| compound | space group | system | theory | remark | result |
|---|---|---|---|---|---|
| niobium bromide Nb3Br8 | - | 2D sheet | r2SCAN+SOC | doubtful: the average over energy may be far from the value at the Fermi level itself, and can even change the other way | D(E) averaged from about 0.4 eV below to about 0.4 eV above E_F 0.257 states/eV per atom |
| Ag8Cu | C2/m | (001) surface, 10.7 Å film | DFT (r2SCAN) | - | average nearest-neighbor distance 2.758 Å; z_max − z_min of the slab's atomic positions 9.319 Å; minimum nearest-neighbour distance 2.725 Å |
| tin oxide SnO2 | Fd-3m | (001) facet, 11.2 Å thick film | DFT (r2SCAN) | - | average nearest-neighbor distance 2.076 Å; z_max − z_min of the slab's atomic positions 9.370 Å; minimum nearest-neighbour distance 2.013 Å |
| Ga8P7As | P3m1 | gallium-site aluminum (site 6 of 8), substituted fraction x = 1/24 | B3LYP | - | calculated largest gap near E_F 2.369 eV; calculated E_gap (HOMO-LUMO) 2.369 eV |